DFT results

compound; symmetry; case; functional; remark; result
KLaIn2Br6; R3; at the lattice parameters of KYIn2Br6; r²SCAN+rVV10; -; calculated band-gap energy 3.2 eV
ScPtCuIn; F-43m; -; DFT-r2SCAN; -; lowest zone-centre optic mode frequency (negative when imaginary) 79.37 cm⁻¹
TiNbMo2O6; R3; -; CHGNet 0.3.0 (machine-learned potential); doubtful: it relaxed to a cell whose proportions differ from the given one's by over 8%; volume per atom 12 Å3/atom
distrontium germanide (Sr2Ge); Fm-3m; -; AM05; -; lowest zone-centre optic mode frequency (negative when imaginary) 120.3 cm⁻¹